[LDA] trigonal SrSnV2O8 (P-3m1, no. 164), (11-20) in-plane biaxial strain of -4.5%, no out-of-plane cell relaxation: theoretical bandgap = 3.30 eV
[SCAN+rVV10] hexagonal ZrRuZn (P-62m, no. 189): theoretical bandgap = 0.00 eV
[MN15] trigonal InGaBP3 (P3m1, no. 156), (0001) in-plane biaxial strain of +1%, no out-of-plane cell relaxation: theoretical bandgap = 2.46 eV
[r2SCAN+rVV10] W3Te5S (Cm): theoretical bandgap = 0.95 eV
[HISS] tetragonal Ga4BSb5 (I-4, no. 82): theoretical bandgap = 1.37 eV
[LDA] B2PN (Amm2) (remark: doubtful: the gap is so narrow that the bands may be crossed or inverted): theoretical bandgap = 0.03 eV
[r2SCAN] Rb4K4SeS3 (Pm): theoretical bandgap = 2.75 eV
[DD-RSH-CAM] tetragonal ScAl2N3 (I-4m2, no. 119), uniaxially strained by -1% along [001]: theoretical bandgap = 4.28 eV